Simulation summary

the orthorhombic GeS(100)/trigonal SrGeTeO6(11-22) interface was studied in r2SCAN+rVV10, where its separation work equals 0.85 J/m^2, its d_min (film–substrate) equals 1.78 Å and its dipole-induced potential shift at the interface equals 0.11 eV.
Within HSE06+SOC, Si/Ge0.125Si0.875, strained to Ge (001) is found to have a barrier height for electrons going from Si to Ge0.125Si0.875 of 0.097 eV, a barrier height for holes going from Si to Ge0.125Si0.875 of -0.072 eV, a calculated energy gap of Si of 0.469 eV and a calculated energy gap of Ge0.125Si0.875 of 0.494 eV.
Within DFT (r2SCAN), the interface between crystalline IrRu and a-Al2O3, interfacial oxygen 2 nm⁻² (remark: a learned potential made the glass; this method failed its lab check) is found to have an effective metal work function of 5.453 eV.
the monoclinic TaAs2(20-1)/tetragonal AlInP2(100) [zincblende (110)] interface was studied in r2SCAN+rVV10, where its d_min (film–substrate) equals 2.30 Å and its dipole-induced potential shift at the interface equals 0.69 eV.